{"formula": "amorphous InGaZnO4 (cooled at 3 K/ps)", "case": "O atom (bonded to 1 Ga and 2 Zn at 1.80 to 1.92 Å), defect-free, quenched sample 2", "xc": "r2SCAN meta-GGA", "remark": "such values missed their lab check; a learned potential made the glass", "C_Q (e²qQ/h) of ¹⁷O [MHz]": 3.90, "EFG asymmetry parameter η": 0.28}
{"formula": "Al3Cu2", "sg": "P-3m1", "case": "hop of a host Cu atom into an adjacent Cu vacancy, jump vector (0.33, 0.67, -0.68) in fractional coordinates, jump length 4.14 Å", "xc": "r2SCAN + a wind-force scattering model", "remark": "this method missed its lab check; the jump passes through an intermediate minimum", "wind effective valence times resistivity, K, with the current parallel to the atomic jump (negative sign for a wind force along the electron flow) [μΩ-cm]": -82, "product of resistivity and wind effective charge number, K, current along the c axis (negative if the atom is pushed with the electrons) [μΩ-cm]": -91, "electromigration wind-force coefficient K, Z*_wind·ρ, current ⊥ c (negative when the force is along the electron flow) [μΩ-cm]": -64}
{"formula": "a Si dangling bond (backed by two Si and one Ge) near the interface of nitrided SiO2 on Si0.75Ge0.25(110) strained to Si", "case": "0.9 Å into the Si0.75Ge0.25 from interface 2, total charge 0, reaction: Si• + H2 → Si-H + H", "xc": "HISS", "remark": "one path at one site in one model; the released atom ends up bonded, not free; the same calculation in HSE06 missed its lab check", "energy of the initial state with respect to the neutral dangling bond plus free H2 [eV]": 0.00, "transition-state energy, E_TS, with the bare neutral dangling bond and H2 in the gas phase as the energy zero [eV]": 1.17, "E_FS − E(DB⁰) − E(H2, gas) [eV]": 0.27, "energy of the separated products relative to the separated reactants [eV]": 1.03}
{"formula": "a-InZnO (In:Zn = 1:3)", "case": "O atom (bonded to 4 Zn; 2.89 Å from the defect) at an O vacancy holding one H (charge +1; as H on metal; the missing O was bonded to 1 In and 3 Zn; nearest metals In at 1.9 Å, Zn at 2.0 Å, Zn at 2.0 Å, Zn at 2.3 Å and Zn at 3.4 Å)", "xc": "HSE06 on r2SCAN geometries", "remark": "such values missed their lab check; a learned potential made the glass; includes a lasting rearrangement of the glass", "C_Q (e²qQ/h) of ¹⁷O [MHz]": 2.53}
{"formula": "the gas-phase dissociation Sb(vinyl)Cl2⁻ → Sb(vinyl)Cl + Cl⁻", "xc": "ωB97M-V//ωB97X-D3(BJ)", "remark": "not checked against measurements", "D(0 K) [eV]": 1.51}
{"formula": "m-ZrO2(-111) hydroxylated with 4.5 bridging OH nm⁻²", "case": "reaction [C4H12NSi]* + Ru(EtCp)2 → EtCp* + [C4H12NSi]Ru(EtCp)* (Ru(EtCp)2 = bis(ethylcyclopentadienyl)ruthenium) at a full inhibitor layer of bis(dimethylamino)dimethylsilane (bound by SiMe2(NMe2)2 + H* → SiC4H12N* + C2H7N; 2.3 per nm²), A = 1.33 nm² per cell", "xc": "ωB97M-V//r2SCAN+rVV10", "remark": "not checked against measurements; from a constrained structure, not a true saddle; the reference layer relaxed to a lower form", "apparent activation energy relative to the separated reactants [eV]": 5.13, "reaction barrier from the adsorbed state [eV]": 5.80}
{"formula": "an O vacancy in amorphous In-Ga-Zn oxide (In:Ga:Zn = 3:2:1)", "case": "174-atom sample no. 5", "xc": "DD-PBE0 + transition-state theory with r2SCAN prefactors", "remark": "a learned potential made the glass; not checked against measurements", "activation energy of diffusion for the defect in the +2 charge state, 100–400 °C [eV]": 1.32, "log D_0 (base 10, D_0 in cm²/s) from the Arrhenius relation D = D_0 exp(-E_a/kT), q = +2, 100 to 400 °C": -1.2}
{"formula": "gaseous PdCl2⁺", "case": "quartet, cation of: palladium dichloride", "xc": "ωB97X-D3(BJ)", "harmonic vibrational frequency of mode 1 of 4 (ascending order) [1/cm]": 75, "harmonic vibrational frequency of mode 2 of 4 (ascending order) [1/cm]": 75, "harmonic vibrational frequency of mode 3 of 4 (ascending order) [1/cm]": 291, "harmonic vibrational frequency of mode 4 of 4 (ascending order) [1/cm]": 357}
{"formula": "Al(CH3CH(CH2)CH3)(CH3O) adsorbed on Al-terminated Al3Ta(110)", "xc": "rev-vdW-DF2", "internal C-O bond length of the adsorbate [Å]": 1.44}
{"formula": "GaP (gallium phosphide)", "sg": "F-43m", "case": "tin on a gallium site at an antiphase domain boundary lying on (110), translated along the interface relative to the ideal geometry, total charge +1", "xc": "PBEsol on rescaled r2SCAN geometries (VASP)", "remark": "not checked against measurements", "E_seg at the site nearest the fault plane, negative for binding [eV]": -0.287}
{"formula": "CoSi2 (cobalt disilicide)", "sg": "Fm-3m", "case": "unsupported (111) film with a thickness of 1.84 nm, made, 18-atomic-layer slab, Si-terminated on both sides, unrelaxed spacing of 0.77 Å to the subsurface Co layer, ordered N adlayer of 8.2 atoms/nm² on the top surface", "xc": "r2SCAN meta-GGA", "remark": "the adsorbed layer is unstable against desorbing as molecules", "optimized spacing between layers 1 and 2, counted from the top surface [Å]": 0.979, "optimized spacing between layers 2 and 3, counted from the top surface [Å]": 0.674, "optimized spacing between layers 3 and 4, counted from the top surface [Å]": 1.577}
{"formula": "gaseous Fe(guan)3", "case": "guan: N,N'-diisopropyl-2-dimethylamidoguanidinato", "xc": "PBE0-D3(BJ)", "remark": "a ground state's spin is unsure", "energy of the doublet relative to the sextet [kJ/mol]": 68.7, "energy of the quartet relative to the sextet [kJ/mol]": 69.4}
{"formula": "amorphous Al2O3 bearing 7.2 fluorine atoms per square nanometer", "case": "C atom (in C2H6Al; bonded to 3 H and Al; one of 2 alike) of reacted AlMe3 (split into C2H6Al (on F) and CH3 (on Al)), adsorbed at a surface density of 0.90 × 10¹⁴ per cm²", "xc": "r2SCAN ΔSCF on r2SCAN+rVV10 geometries", "remark": "its lab check passed, but had no case like this; one small patch, and a learned potential made the glass; the surface is metastable, as it has a lower form; other products may be lower", "C 1s binding energy (referenced to the vacuum level of the adsorbate-free surface, calibrated to one measured line) [eV]": 289.77}
{"formula": "beta-silicon nitride", "case": "carbon in an interstitial position (C_i), defect charge +1, C1 point symmetry", "xc": "r2SCAN meta-GGA", "defect bond length d_C-N (shortest) [Å]": 1.362, "total spin magnetic moment [μ_B]": 1}
{"formula": "gas-phase addition pathway from WOF4 + HCl to W(OH)ClF4", "xc": "ωB97X-D3(BJ)", "singlet TS entropy relative to isolated reactants (T = 298 K, p = 1 bar) [J/(mol K)]": -140.5, "zero-point energy of the singlet transition state relative to the separated reactants [kJ/mol]": -0.2}
{"formula": "4-layer MoS2 slab with stacking order AbA BcB CaC AbA", "case": "bottom-up stacking notation, uppercase anions", "xc": "r2SCAN+rVV10", "a (constrained to the monolayer lattice constant a_ML) [Å]": 3.171, "Δφ (electrostatic potential in vacuum, above minus below) [mV]": -166.9, "2D polarization P_z (+z upward, normal to the layers) [pC/m]": -1.478}
{"formula": "bulk MgF2", "sg": "P42/mnm", "case": "etch reaction MgF2(s) + 2 HCOOH(g) → Mg(HCOO)2(g) + 2 HF(g)", "xc": "ωB97M-V//r2SCAN+rVV10", "remark": "only r2SCAN+rVV10 has a lab check's verdict", "overall energy of reaction per atom etched [eV]": 3.33}
{"formula": "single Ir adatom on a free-standing pristine 1T-SnS2 monolayer", "xc": "HSE06+rVV10 on r2SCAN+rVV10 geometries", "remark": "not checked against measurements", "E_b for penetration through the sheet, from the landing site [eV]": 1.69}
{"formula": "pristine TiN(100)", "case": "reaction SiH2I2 → SiH2I* + I* at a full inhibitor layer of aniline (bound by aniline → C6H6N* + ½ H2; 4.5 per nm²), less one molecule per cell,, supercell area 1.78 nm², p_gas = 10 Pa", "xc": "transition-state theory on r2SCAN+rVV10", "remark": "not checked against measurements; an unconfirmed saddle; with estimated vibrations", "Arrhenius activation energy for reaction from the adsorbed state (400 °C) [eV]": 0.45, "log10(ν / s⁻¹) of the reaction out of the adsorbed state at 400 °C": 13.3, "log k (base 10, k in s⁻¹) for the surface reaction from the adsorbed state at 400 °C": 9.9, "log10(k_−1/s⁻¹) for the reverse step at 400 °C": 10.2, "log10 of forward reaction events per site per second at 400 °C, disregarding the reverse reaction": 2.2}
{"formula": "m-hafnium oxide", "case": "cobalt in an interstitial position (Co_i)", "xc": "HSE06 hybrid DFT", "remark": "a lower state may be missing; less sure for a partly filled d or f shell; the host's gap may be too narrow; this method missed its lab check", "acceptor ionization energy (0/1-) [eV]": 5.10, "(0/1-) thermodynamic transition level below the conduction band edge [eV]": 0.58}
{"formula": "4H-SiC", "sg": "P63mc", "case": "Zn on Si's site, 4H polytype, charge -2, on the Si site with 4 C at 1.89 to 1.90 Å", "xc": "r2SCAN meta-GGA", "4-atom average of the C net atomic charge (Bader) at 2.0 Å from the defect center [e]": -2.62, "11-atom average of the Si net atomic charge (Bader) at 3.1 Å from the defect center [e]": 2.78}
{"formula": "rutile modification of TiO2", "case": "(110) film at +1% biaxial strain, space group Imma, the ideal rutile cell's axes a ≤ b, single domain at 0 K and fixed strain", "xc": "DFT-LDA", "remark": "the same calculation in r2SCAN+rVV10 missed its lab check; undoped rutile TiO2 comes out much too soft", "out-of-plane dielectric constant between fields of ±1 MV/cm": 133, "out-of-plane induced polarization at 1 MV/cm [μC/cm²]": 11.64, "out-of-plane energy storage density at 1 MV/cm [J/cm³]": 5.60}
{"formula": "3 H added to a Ga vacancy near the interface of a-Al2O3 deposited on a-InGaZnO4", "case": "0.4 Å into the a-InGaZnO4 from interface 1", "xc": "TASK", "remark": "one site in one model; includes a wider rearrangement of the stack; the same calculation in HSE06 missed its lab check", "(+4/0) charge transition level above the VBM of amorphous InGaZnO4 [eV]": 0.39}
{"formula": "CuAl2 (copper dialuminide)", "sg": "I4/mcm", "case": "unsupported (110) film with a thickness of 1.84 nm, made, [001] transport at 300 K, 17-atomic-layer slab with two Al-terminated surfaces, each cleaved 1.35 Å above the underlying Al layer, top side carrying an ordered N adlayer of 4.9 × 10¹⁴ atoms/cm², from projections onto atom-centered spheres", "xc": "r2SCAN meta-GGA", "G_layer/G_total (ballistic, layer 12 from the top, Al) [%]": 2.8, "G_layer/G_total (ballistic, layer 13 from the top, Al) [%]": 5.4, "G_layer/G_total (ballistic, layer 14 from the top, Al) [%]": 2.4, "G_layer/G_total (ballistic, layer 15 from the top, Cu) [%]": 12.9, "G_layer/G_total (ballistic, layer 16 from the top, Al) [%]": 2.2, "G_layer/G_total (ballistic, layer 17 from the top, Al) [%]": 5.1}